amorphous phase of InGaZnO4 (270 K/ps quench), Zn atom (bonded to 4 O; 4.00 Å from the defect) at interstitial H (charge -1; as a hydroxyl; nearest metals Ga at 2.2 Å, Ga at 2.3 Å, Ga at 2.6 Å, Zn at 2.7 Å and Ga at 2.8 Å) | HSE06 on r2SCAN geometries (remark: such values missed their lab check; a learned potential made the glass; metals trap two of the electrons, and in HSE06 such forms are almost never as stable as charge +1; includes a lasting rearrangement of the glass) | quadrupole coupling C_Q of ⁶⁷Zn 37.6 MHz
amorphous oxide with a metal composition of In:Ga:Zn = 3:1:2, Zn atom (bonded to 4 O; 3.67 Å from the defect) at interstitial H (charge +1; as a hydroxyl; nearest metals Zn at 2.2 Å, Ga at 2.5 Å, Ga at 2.8 Å, Zn at 2.8 Å and In at 3.0 Å) | LAK on r2SCAN geometries (remark: such values missed their lab check; a learned potential made the glass; the sign means little, as η is near 1) | quadrupole coupling C_Q of ⁶⁷Zn 21.4 MHz